Computed values

| Formula | Symmetry | System | Method | Remark | Result | measured |
|---|---|---|---|---|---|---|
| trigonal GeSi2 | P-3m1 | As(Ge), 1 of 8 replaced | PET-MAD-S 1.6 (machine-learned potential) | - | substitution energy E_sub 0.25 eV | - |
| cubic MgCdCo4O8 | F-43m | - | HSE06 | doubtful: it includes the strain energy of another functional's geometry | excess enthalpy over a mechanical mixture of Fd-3m CdCo2O4 and Fd-3m MgCo2O4 16.33 meV per atom | - |
| Pt2Pd2Se4Te3S | - | 2D sheet | r2SCAN | - | average nearest-neighbor distance 2.434 Å; vertical height h between the lowest and highest atoms 1.854 Å; lattice parameter a 8.275 Å; unit-cell parameter b 8.357 Å; average nearest-neighbor distance around S (CN = 3) 2.321 Å; average nearest-neighbor distance around Te (CN = 3) 2.578 Å | - |
| (100)-oriented tetragonal HfTiO4 surface | I-4m2 | slab thickness = 3.9 Å | rSCAN | - | electron affinity (EA) 3.41 eV | - |
| tetragonal LiSrAlIn2P4 | P-42m | - | PBEsol | - | CBM effective mass 0.09 m_0 | - |
| Al2SeS | - | P(Se) in a sheet, 1 of 9 replaced | PBE+D3(BJ) | doubtful: it includes the strain energy of another functional's geometry | substitution energy E_sub 1.88 eV | - |
| tetragonal BaAl4 | I4/mmm | neutral Al(i), supercell size: 25 atoms, chemical potential limit: Ba-rich | PBE | doubtful: it includes the strain energy of another functional's geometry | ΔEf 3.32 eV | - |
| trigonal Ba2SrSn3O9 | P-3m1 | - | PBE | - | heat of formation -2.17 eV/atom | - |
| tetragonal RhNiAs | P4/nmm | neutral Rh(Ni), 24 atoms/cell | PBEsol | - | mean outward relaxation of the nearest neighbours around the defect 0.042 Å; greatest distance moved by any host atom 0.061 Å | - |
| orthorhombic In2Ga2Sb3P | Fmm2 | - | PET-MAD-S 1.6 (machine-learned potential) | - | arithmetic mean of the Voigt and Reuss shear moduli 26.74 GPa; E_Hill 68.00 GPa; highest zone-center phonon frequency of the computed cell 306.4 cm⁻¹; excess enthalpy over a mechanical mixture of P-4m2 InGaSb2 and P-4m2 InGaP2 29.31 meV per atom; Poisson's ratio (Voigt–Reuss–Hill average) 0.272; estimated Vickers hardness (empirical correlation) 4.038 GPa | - |
| monoclinic Ti8Si7Ge | C2/m | - | PBE | - | mean density of states in a window of roughly ±0.4 eV centred on EF 0.588 states/eV per atom | - |
| (111)-oriented vacancy-ordered double perovskite Cs2SnI6 surface | - | slab thickness = 13.3 Å | HSE03 | - | IP 6.16 eV | Cs2SnI6 (Fm-3m): ionisation energy = 5.92 eV (approximate value, X-ray photoelectron spectroscopy) |
| orthorhombic Sn3GeO8 | Immm | neutral Vac(Sn) (site 2 of 2), 24 atoms/cell | HSE06 | doubtful | calculated largest energy gap near the Fermi level 0.923 eV | - |
| (100)-oriented orthorhombic CsCNS surface | Pnma | slab thickness = 4.1 Å | HSE06@PBE | - | calculated electronic band gap 5.18 eV | - |
| ferroelectric LiTaO3 | R3c | - | HSE03 | - | calculated largest energy gap near the Fermi level 5.055 eV; calculated E_gap (HOMO-LUMO) 5.055 eV | band gap = 4.6 eV |
| SiGe | C2/m | neutral Cu interstitial, under -1% of biaxial strain in the (11-20) plane ({110} on the underlying cubic axes), 36-atom cell | PBE | - | calculated E_gap (HOMO-LUMO) 0.000 eV | - |